First-principles data

Formula; Space group; Case; Method; Remark; Result
monoclinic RuAgO4; C2/c; neutral Ru vacancy, 24-atom cell; TM; doubtful: the average over energy may be far from the value at the Fermi level itself, and can even change the other way; mean density of states in a window of roughly ±0.4 eV centred on E_F 0.537 states/eV per atom
ScNi3Ga2; P63/mmc; (10-10) surface, 7.0 Å film; r2SCAN+rVV10; -; WF 4.64 eV
TaNbC2; P-6m2; neutral N interstitial, 32-atom cell; r²SCAN; -; mean density of states in a window of roughly ±0.4 eV centred on E_F 0.329 states/eV per atom
monoclinic SnZnO2; Pm; (010) surface, 11.9 Å film; HSE06; -; CBM depth below vacuum 2.86 eV
hexagonal Ta3FeS6; P6_322; Co substituting for Fe, 1 in 4; PET-OMat-S (machine-learned potential); -; substitutional energy 0.03 eV
Hf3Zr7Ga3Sb3; P-62m; neutral Hf-on-Zr antisite (15-fold site), 32-atom cell; HSEsol; -; mean density of states in a window of roughly ±0.4 eV centred on E_F 0.433 states/eV per atom
triclinic CoPt4Cu5; P-1; -; HSE06; -; "mean density of states in a window of roughly ±0.2 eV centred on E_F 0.309 states/eV per atom; spin polarization ratio near the Fermi energy -6.21 %; maximum local spin moment 2.529 μ_B"
hexagonal YCu4Ga6; P-6m2; Si substituting for Ga (12-fold site), 8.33% Si; r²SCAN; -; "cell parameter a 6.965 Å; c 3.959 Å; average distance from the impurity site to the 12 nearest atoms 2.785 Å; change in cell volume per atom -0.457 %"